First-principles data

crystal  space group  method  result
RbTlMn2Br6 (rubidium thallium manganese bromide)  C2/c, No. 15  r²SCAN+U+rVV10  field gradient Vzz (Rb) 3.09 ×10²¹ V/m²; field gradient's asymmetry (Rb) 0.13; quadrupole coupling size (Rb) 9.98 MHz; highest NQR line (Rb) 5.00 MHz; field gradient Vzz (Tl) -7.92 ×10²¹ V/m²; field gradient's asymmetry (Tl) 0.69
YMgPd2As2 (yttrium magnesium palladium arsenide)  P6_3/mmc, No. 194  DFT-r2SCAN  field gradient Vzz (Y) 1.08 ×10²¹ V/m²; field gradient's asymmetry (Y) 0.00; field gradient Vzz (Mg) 0.75 ×10²¹ V/m²; field gradient's asymmetry (Mg) 0.00; quadrupole coupling size (Mg) 3.61 MHz; highest NQR line (Mg) 1.08 MHz
Ba4S (barium sulfide)  Pm-3m, No. 221  r²SCAN+rVV10  field gradient Vzz (S) 0.00 ×10²¹ V/m²
Sr2PdAl7  P-4m2  DFT-r2SCAN  field gradient Vzz (Sr) -1.65 ×10²¹ V/m²; field gradient's asymmetry (Sr) 0.64; quadrupole coupling size (Sr) 12.2 MHz; highest NQR line (Sr) 1.96 MHz; field gradient Vzz (Pd) -1.99 ×10²¹ V/m²; field gradient's asymmetry (Pd) 0.00
intermetallic Nb12GaSn3  Pmmm, No. 47  DFT-r2SCAN  field gradient Vzz (Ga) -1.51 ×10²¹ V/m²; field gradient's asymmetry (Ga) 0.27; quadrupole coupling size (Ga) 6.25 MHz; highest NQR line (Ga) 3.17 MHz
intermetallic WNi5Cu2  I4/mmm, No. 139  DFT-r2SCAN  field gradient Vzz (W) -2.37 ×10²¹ V/m²; field gradient's asymmetry (W) 0.00; field gradient Vzz (Cu) -0.02 ×10²¹ V/m²
intermetallic Ti3NbMn  C2/m, No. 12  DFT-r2SCAN  field gradient Vzz (Nb) 7.29 ×10²¹ V/m²; field gradient's asymmetry (Nb) 0.28; quadrupole coupling size (Nb) 56.4 MHz; highest NQR line (Nb) 9.35 MHz
La5RuIn2  Pbam  DFT-r2SCAN  field gradient Vzz (Ru) 14.2 ×10²¹ V/m²; field gradient's asymmetry (Ru) 0.68; quadrupole coupling size (Ru) 158 MHz; highest NQR line (Ru) 44.2 MHz; field gradient Vzz (In) -5.20 ×10²¹ V/m²; field gradient's asymmetry (In) 0.68
Ca2Pd3Zn  R-3m  DFT-r2SCAN  field gradient Vzz (Ca) -0.08 ×10²¹ V/m²; field gradient's asymmetry (Ca) 0.00; quadrupole coupling size (Ca) 0.081 MHz; highest NQR line (Ca) 0.017 MHz; field gradient Vzz (Pd) -12.3 ×10²¹ V/m²; field gradient's asymmetry (Pd) 0.71
AuPa(PO4)2  C2/m  DFT-r2SCAN  field gradient Vzz (Pa) 25.0 ×10²¹ V/m²; field gradient's asymmetry (Pa) 0.35; field gradient Vzz (P) -3.50 ×10²¹ V/m²; field gradient's asymmetry (P) 0.36
Y2Ir4GaGe3 (yttrium iridium gallium germanide)  P-4m2, No. 115  DFT-r2SCAN  field gradient Vzz (Y) 3.08 ×10²¹ V/m²; field gradient's asymmetry (Y) 0.20; field gradient Vzz (Ga) -2.63 ×10²¹ V/m²; field gradient's asymmetry (Ga) 0.00; quadrupole coupling size (Ga) 10.9 MHz; highest NQR line (Ga) 5.45 MHz
CsKRe2O8  R-3m  DFT-r2SCAN  field gradient Vzz (Cs) -2.87 ×10²¹ V/m²; field gradient's asymmetry (Cs) 0.00; quadrupole coupling size (Cs) 0.238 MHz; highest NQR line (Cs) 0.051 MHz; field gradient Vzz (K) -3.15 ×10²¹ V/m²; field gradient's asymmetry (K) 0.00
laurionite-type barium hydroxide chloride  -  DFT-r2SCAN  field gradient Vzz (Ba) 4.62 ×10²¹ V/m²; field gradient's asymmetry (Ba) 0.26; quadrupole coupling size (Ba) 26.4 MHz; highest NQR line (Ba) 13.3 MHz; field gradient Vzz (O) 13.3 ×10²¹ V/m²; field gradient's asymmetry (O) 0.04
TaP4S6Cl5  P-1  r²SCAN+rVV10  field gradient Vzz (Ta) 22.0 ×10²¹ V/m²; field gradient's asymmetry (Ta) 0.16; quadrupole coupling size (Ta) 1686 MHz; highest NQR line (Ta) 360 MHz
intermetallic BaCu5Ga7  Imm2, No. 44  DFT-r2SCAN  field gradient Vzz (Ba) 3.86 ×10²¹ V/m²; field gradient's asymmetry (Ba) 0.47; quadrupole coupling size (Ba) 22.0 MHz; highest NQR line (Ba) 11.4 MHz
CrMo2S4 (chromium molybdenum sulfide)  C2/c, No. 15  DFT-r2SCAN  field gradient Vzz (Cr) -1.78 ×10²¹ V/m²; field gradient's asymmetry (Cr) 0.34; quadrupole coupling size (Cr) 6.44 MHz; highest NQR line (Cr) 3.28 MHz